Formula	Space group	Case	Method	Remark	Result
AlBP2	P3m1	-	PBEsol on HSE06 bands + SOC	-	mean mobility of electrons over crystal directions at 300 K 655.7 cm²/(V s); μ$_e$ in the basal plane at 300 K 592.6 cm²/(V s); electron mobility along the c axis at 300 K 781.9 cm²/(V s); μ$_e$ along the stress axis at 300 K 592.6 cm²/(V s); mean transverse electron mobility (⊥ to the loading axis, 300 K) 687.2 cm²/(V s); orientation-averaged mobility of holes at 300 K 301.1 cm²/(V s)
ordered Sc$_{0.25}$Ga$_{0.25}$Al$_{0.5}$N	R3m	+0.75% biaxial strain parallel to (0001)	PBEsol on HSE06 bands + SOC	-	mean mobility of electrons over crystal directions at 300 K 251.5 cm²/(V s); electron mobility (strain-plane average, 300 K) 262.0 cm²/(V s); μ$_e$ at 300 K (⊥ strained plane) 230.5 cm²/(V s); orientation-averaged mobility of holes at 300 K 23.26 cm²/(V s); μ$_h$ (strain-plane average, 300 K) 34.70 cm²/(V s); μ$_h$ (300 K, perpendicular to the strained plane) 0.372 cm²/(V s)
AlBN$_2$	Cm	P = 1.5 GPa	PBEsol on HSE06 bands + SOC	-	mean mobility of electrons over crystal directions at 300 K 148.6 cm²/(V s)
γ-P3N5	Imm2	-1% uniaxial strain along [100]	PBEsol on HSE06 bands + SOC	doubtful	mean mobility of electrons over crystal directions at 300 K 42.96 cm²/(V s); μ$_e$ along the stress axis at 300 K 56.21 cm²/(V s); mean transverse electron mobility (⊥ to the loading axis, 300 K) 36.34 cm²/(V s); orientation-averaged mobility of holes at 300 K 34.23 cm²/(V s); average μ$_h$ normal to the stress axis at 300 K 43.59 cm²/(V s)
LiAgS	F$\bar{4}$3m	-	PBEsol on HSE06 bands + SOC	-	mean mobility of electrons over crystal directions at 300 K 250.6 cm²/(V s); orientation-averaged mobility of holes at 300 K 31.26 cm²/(V s)
ordered Sc$_{0.75}$Ga$_{0.25}$N	Cmmm	-	PBEsol on HSE06 bands + SOC	doubtful	mean mobility of electrons over crystal directions at 300 K 448.2 cm²/(V s); electron mobility (strain-plane average, 300 K) 624.4 cm²/(V s); μ$_e$ at 300 K (⊥ strained plane) 95.76 cm²/(V s); orientation-averaged mobility of holes at 300 K 207.0 cm²/(V s); μ$_h$ (strain-plane average, 300 K) 250.1 cm²/(V s); μ$_h$ (300 K, perpendicular to the strained plane) 120.8 cm²/(V s)
zinc blende MgTe	-	+1.6% biaxial strain parallel to (001)	PBEsol on HSE06 bands + SOC	-	mean mobility of electrons over crystal directions at 300 K 429.4 cm²/(V s); electron mobility (strain-plane average, 300 K) 430.6 cm²/(V s); μ$_e$ at 300 K (⊥ strained plane) 427.0 cm²/(V s); orientation-averaged mobility of holes at 300 K 39.00 cm²/(V s); μ$_h$ (strain-plane average, 300 K) 33.73 cm²/(V s); μ$_h$ (300 K, perpendicular to the strained plane) 49.56 cm²/(V s)
ordered Ge$_{0.125}$Si$_{0.875}$	P3m1	-	PBEsol on HSE06 bands + SOC	-	mean mobility of electrons over crystal directions at 300 K 599.6 cm²/(V s); μ$_e$ in the basal plane at 300 K 825.6 cm²/(V s); electron mobility along the c axis at 300 K 147.7 cm²/(V s); electron mobility (strain-plane average, 300 K) 486.6 cm²/(V s); μ$_e$ at 300 K (⊥ strained plane) 825.6 cm²/(V s); hole mobility along the c axis at 300 K 1170 cm²/(V s)